DFT results

| formula | symmetry | case | theory | remark | result |
|---|---|---|---|---|---|
| zinc-blende gallium arsenide | F4̄3m | point defect Asᵢ, in its lowest form at each charge | HSE06 | - | Fermi level above EV at which the stable charge state changes between 0 and -1, for a hydrostatic volume change of -1.5% 0.916 eV; (0/-1) charge transition level above the VBM at -1% strain under uniaxial stress along [110], most favorable defect orientation 0.870 eV |
| α-gallium nitride | - | point defect Zr(Ga), charge +1, no free-carrier scattering, averaged over directions | HSE06 (partly with r2SCAN force constants) + T-matrix and Boltzmann transport | the same calculation in r2SCAN missed its lab check on dopants that give free carriers; the defect's scattering is probably a little low; from a small supercell, whose images affect the defect strongly | lattice heat conductivity for 1 × 10¹⁷ defects per cubic centimetre at 300 K 238 W/m-K; κph (T = 300 K, n_def = 1 × 10¹⁸ cm⁻³) 237 W/m-K; κ_lat(300 K) at a defect concentration of 1×10¹⁹ cm⁻³ 222 W/m-K; phonon thermal conductivity at 300 K and a defect density of 1 × 10²⁰ cm⁻³ 154 W/m-K; κph (T = 300 K, n_def = 1 × 10²¹ cm⁻³) 60.3 W/m-K |
| amorphous InZnO_x (In/Zn = 1/5) | - | Zn atom (bonded to 4 O; 4.00 Å from the defect) at an O vacancy (charge 0; the missing O was bonded to 4 Zn; nearest metals Zn at 1.7 Å, Zn at 1.9 Å, Zn at 2.1 Å, Zn at 2.8 Å and Zn at 2.9 Å) | LAK on r2SCAN geometries | such values missed their lab check; a learned potential made the glass; it may ionize in a larger cell | electric quadrupole interaction constant C_Q(⁶⁷Zn) 15.5 MHz |
| gaseous SiH3Ph | - | name: phenylsilane | binary-encounter-Bethe (BEB) theory on Hartree-Fock orbitals with an ωB97M-V threshold | not checked against measurements | maximum of the total ionization cross section σ_ion(E) for electron collisions 16.5 Å²; electron kinetic energy at the ionisation cross-section peak (E_peak) 70 eV |
| amorphous SiO₂ surface with OH at an areal density of 4.1 nm⁻² | - | Cl atom (in Cl5Si2; bonded to Si; one of 5 alike) of the adsorbed product of the step O-H* + Si2Cl6 → O-Si(SiCl3)Cl2* + HCl (SiCl3 = trichlorosilyl), coverage 0.69 per nm² | r2SCAN+rVV10 | one small patch, and a learned potential made the glass; the surface is metastable, as it has a lower form; the product may have lower forms | bond distance R(Cl–Si) 2.03 angstrom; z coordinate relative to the highest non-hydrogen atom of the slab without adsorbate 0.6 angstrom |
| gallium phosphide (GaP) | F4̄3m | (111) ISF, under 2% compressive biaxial strain in the plane | PBEsol on r2SCAN geometries | - | −eΔφ across the fault, going toward the cation face (φ = electrostatic potential) -0.021 eV |
| the reaction SiH4* + Cl* → SiH3* + HCl* on Ni-terminated δ-Ni2Si(100) (axes b < a < c) | - | - | optB88-vdW//rev-vdW-DF2 | the same calculation in rev-vdW-DF2 missed its lab check | activation energy relative to the separately adsorbed reactants 1.04 eV |
| ferroelectric orthorhombic hafnium oxide | - | Feᵢ migration, path: the lowest for long-range travel along one line, charge +3 | r2SCAN | a change of spin could lower the barrier; a rival form or path lies close; the supercell may bias an open shell's anisotropy; not checked against measurements | lowest principal component of the activation elastic dipole tensor, transition state minus the orientation average of the ground state (positive if the crystal expands) -14.9 eV; ΔP2 (ΔP1 ≤ ΔP2 ≤ ΔP3), principal values of the saddle-point elastic dipole minus the orientation-averaged ground-state dipole, positive = expansive -6.8 eV; largest principal value of the saddle-point elastic dipole tensor relative to the orientationally averaged ground-state dipole tensor (positive for lattice expansion) 10.8 eV |
| aqueous-phase Br₂ oxidation of the Si(SiH₃)₂(OH)-SiH₃ cluster model of Si at its Si-Si bond | - | 3 further explicit waters, etchant at 1 mol/L, one-step oxidation | PBE0-D3(BJ)/SMD//B3LYP-D4 | this method missed its lab check | Gibbs energy of the transition state relative to the separated reactants (2 Si-Br bonds form, Si-Si breaks and Br-Br breaks, 25 °C) 51.5 kJ/mol; product-complex free energy at 25 °C, referenced to the free reactants -300.8 kJ mol⁻¹ |
| alpha-calcium fluoride | - | point defect S(F) | r2SCAN | - | minimum S–F interatomic distance in charge state +5 1.65 angstrom; S displacement from the ideal lattice site, charge state +5 1.94 angstrom; minimum S–F interatomic distance in charge state +3 1.86 angstrom; S displacement from the ideal lattice site, charge state +3 1.79 angstrom; minimum S–F interatomic distance in charge state +2 1.88 angstrom; S displacement from the ideal lattice site, charge state +2 0.04 angstrom |
| β-Ga2O3 | C2/m | Fe on Ga's site, in its lowest form at each charge | r2SCAN | the supercell may bias an open shell's anisotropy; not checked against measurements | minimum principal component of the elastic dipole tensor, charge state -1, Fermi level at the valence band maximum (positive for expansion) 5.0 eV; middle principal elastic dipole moment at charge -1, Fermi level at VBM (sign convention: positive expands the crystal) 5.5 eV; highest principal component of the elastic dipole tensor, P_max (charge state -1, Fermi level at the valence band maximum, positive for expansion of the host) 7.7 eV |
| the product complex of the gas-phase silylation HfF4 + SiH4 → Hf(SiH3)F3 + HF | - | singlet | ωB97M-V//ωB97X-D3(BJ) | not checked against measurements | enthalpy relative to the separated reactants at 298 K 181.5 kJ mol⁻¹ |
| Co:ZrO₂ in the antipolar Pbca phase, 3.12 cation% Co, with compensating V_O on 1.56% of O sites | - | stress-free, one quasi-random Zr31CoO63 cell | HSE06 on r2SCAN+rVV10 geometries | not checked against measurements | top of the occupied states relative to that of the polar Pca2_1 phase, anion-aligned -0.05 eV; conduction-band-minimum shift from the polar Pca21 phase's value, anion-aligned -0.03 eV |
| Br atom elimination from SbBr₂ upon gas-phase electron capture to leave the SbBr⁻ anion | - | - | r2SCAN-D4//ωB97X-D3(BJ) | not checked against measurements | reaction threshold energy from thermochemistry at 0 K 1.24 eV |
| monoclinic As2Se3 | P21/c | interstitial B | DD-RSH-CAM | a charge may not be stable; a lower state may be missing; this method missed its lab check | (+1/+3) transition level above the valence band 0.25 eV; (+1/+3) transition level below the conduction band 1.93 eV |
| Cl-covered Cu(111) (1.1 Cl atoms per nm² on the terrace) | - | etch step *Cu + *Cl → CuCl(g) (the Cu is an adatom, and takes Cl from the terrace), 0.88 nm² cell | r2SCAN+rVV10 | - | transition-state Bader charge of the reacting Cl atom -0.58 e |
| free pair of neutral potassium and xenon atoms | - | lowest electronic state found, classical scattering by the repulsive part of the potential, by centre-of-mass energy | scalar-relativistic PBE0 | not checked against measurements | σm at 100 eV 5.34 Å²; σm at 300 eV 3.04 Å²; σm at 1000 eV 1.47 Å²; σm at 3000 eV 0.717 Å² |
| the gas-phase reaction POCl3 + H2O → POCl2(OH) + HCl | - | - | ωB97M(2)//PBE0-D3(BJ) | not checked against measurements | reaction enthalpy change, ΔH_rxn (298 K) -44.5 kJ mol⁻¹ |
| Si–F hydrolysis of Si(OH)₃-F (aqueous, NH₃-assisted) | - | 3 further explicit waters, etchant at 1 mol/L, associative path | ωB97M-V/SMD//B3LYP-D4 | this method missed its lab check | free energy of activation ΔG_act (25 °C, max. rise from reactants or any prior minimum) 36.5 kJ mol⁻¹; log10 of the per-bond transition state theory rate in s⁻¹ at 25 °C in 1 M etchant 6.4; log k2 (Eyring, per bond, k2 in M⁻¹ s⁻¹, 25 °C, infinite dilution) 6.4 |
| Ru(C6H6)(chd) adsorbed on Ru/Si-terminated CsCl-type RuSi(110) | - | chd: 1,3-cyclohexadiene | optB88-vdW//rev-vdW-DF2 | the same calculation in rev-vdW-DF2 missed its lab check | E_ads (negative if bound) -0.91 eV; formation energy with Ru(s), CH₄(g) and H₂(g) as reference states 12.82 eV |
| gaseous SeO2(OH)2 | - | name: dihydroxodioxoselenium | ωB97M-V//ωB97X-D3(BJ) | - | O 2p component of the MO hosting the attached electron after geometry relaxation of the anion 61 %; Se 4s component of the MO hosting the attached electron after geometry relaxation of the anion 16 %; Se 4p component of the MO hosting the attached electron after geometry relaxation of the anion 15 %; share of the attached electron's orbital in the relaxed anion not accounted for by the isolated atoms' occupied shells 5 %; root-mean-square radius of the excess electron's orbital at the optimized anion geometry 1.9 angstrom |
| S-substitutional Cu in freestanding ML 2H-MoS₂ | - | - | HSE06 | not checked against measurements | formation energy when neutral (from fcc Cu and α-S) 3.38 eV |
| tetragonal (P42/nmc) ZrO2 with Y on 6.25% of the cation sites and Nb on 6.25% of the cation sites | - | stress-free, one quasi-random Zr28Y2Nb2O64 cell | r2SCAN | not checked against measurements | ε∞ (mean) 5.07 |
| gas-phase dissociative ionization e⁻ + Si(SiMe3)Cl2 → Si(SiMe3)Cl⁺ + Cl + 2 e⁻ | - | - | PBE0-D3(BJ)//ωB97X-D3(BJ) | not checked against measurements | reaction threshold energy from thermochemistry at 0 K 11.12 eV |
| clean InAs(110) surface | - | reaction Mg (adatom) + In (top layer) → Mg (top layer) + In (adatom) (an adatom's exchange into the top layer), 1.57 nm² cell | r2SCAN+rVV10 | not checked against measurements | reaction barrier 0.97 eV; ΔE‡_rev 1.68 eV |
| Au interstitial in a-TaC | - | relaxed from the largest voids, mean over sites | RPBE on r2SCAN geometries | the same calculation in r2SCAN missed its lab check; a learned potential made the glass; the glass settled further at some sites; single hops understate the barrier to diffusion | lowest barrier for a single hop 1.38 eV; saddle-point energy of the lowest-barrier hop relative to bulk Au 2.09 eV |
| cleavage of the CuCl–N₂ bond in gas-phase CuCl(N₂) | - | - | PBE0-D3(BJ)//ωB97X-D3(BJ) | not checked against measurements | ΔE_diss(0 K) 1.11 eV |
| electron-impact dissociative attachment of CoOF gas forming CoO and F⁻ | - | - | CCSD(T)//ωB97X-D3(BJ) | not checked against measurements; some of this molecule's thresholds have a large triples correction | reaction threshold energy from thermochemistry at 0 K 1.73 eV |
| free pair of neutral beryllium and manganese atoms | - | lowest electronic state found, relative to the separate atoms | scalar-relativistic LDA | not checked against measurements | E_int at R = 1.4 Å 2.097 eV; E_int at R = 1.5 Å 1.042 eV; E_int at R = 1.6 Å 0.359 eV; E_int at R = 1.8 Å -0.243 eV; E_int at R = 2 Å -0.633 eV; E_int at R = 2.2 Å -0.724 eV |
| a-In–Ga–Zn–O with cation ratio In:Ga:Zn = 2:1:1 | - | Ga atom (bonded to 5 O; 3.81 Å from the defect) at an O vacancy holding one H (charge -1; as H on metal; the missing O was bonded to 1 In, 1 Ga and 1 Zn; nearest metals In at 2.2 Å, In at 2.6 Å, Ga at 3.3 Å, Zn at 3.6 Å and Ga at 3.8 Å) | r2SCAN | such values missed their lab check; a learned potential made the glass; it may ionize in a larger cell; metals trap two of the electrons, and in HSE06 such forms are almost never as stable as charge +1; includes a lasting rearrangement of the glass | ⁷¹Ga quadrupole coupling constant (C_Q) 12.4 MHz; asymmetry ηQ of the quadrupole coupling tensor 0.47 |
| low-density a-InGaZnO₄ model with ρ = 5.24 g·cm⁻³ | - | In atom (with a share of the trapped electrons; neighbours O at 2.16, 2.19, 2.29 and 2.33 Å; nearest metal Ga at 2.70 Å; 4.15 Å from the defect) at interstitial H (charge -1; as a hydroxyl; nearest metals In at 2.4 Å, In at 2.5 Å, Zn at 2.6 Å, Zn at 2.8 Å and Ga at 3.1 Å) | r2SCAN ΔSCF | not checked against measurements; a learned potential made the glass; metals trap two of the electrons, and in HSE06 such forms are almost never as stable as charge +1; includes a lasting rearrangement of the glass; without the cell's charged background, about 0.2 eV higher per unit of positive charge | In 3d core-level binding energy shift relative to the In average in the defect-free film -0.44 eV |
| 3C-silicon carbide | F4̄3m | point defect Te(C), charge +2, no free-carrier scattering, 1e20 defects/cm³ | r2SCAN + T-matrix and Boltzmann transport | this method missed its lab check on dopants that give free carriers; may not be converged in the phonon mesh | LTC at 300 K with the defect modelled solely by its mass difference ΔM 189 W/m-K |